First-principles data

When a two-dimensional structure of MoSe2 is calculated with PBEsol, the mean nearest-neighbour (NN) spacing is 2.515 angstrom, the thickness d from the bottommost to the topmost atom is 3.329 angstrom, the lattice parameter a is 3.267 angstrom and the mean Se-site bond distance (CN = 3) is 2.515 angstrom.

When W3NbO8 in P2/m (on the lattice of Ti3NbO8) is calculated with PBE, the mean nearest-neighbour (NN) spacing is 1.945 angstrom and the mean W-site bond distance (CN = 6) is 1.996 angstrom.

We ran r²SCAN on RhLaGe3 in I4mm, #107 (+2.4% biaxial strain parallel to (110), zero out-of-plane strain) and found that its mean nearest-neighbour (NN) spacing is 2.614 angstrom, its shortest center-to-vertex distance in the Ge coordination polyhedron is 2.447 angstrom and its distance from germanium to the furthest atom in its first coordination sphere is 2.803 angstrom.

When ordered Ba0.5Sr0.5ZrO3 in Amm2, #38 (same cell size and shape as BaSrTi2O6) is calculated with PBEsol, the mean nearest-neighbour (NN) spacing is 2.087 angstrom and the mean Zr-site bond distance (CN = 6) is 2.001 angstrom.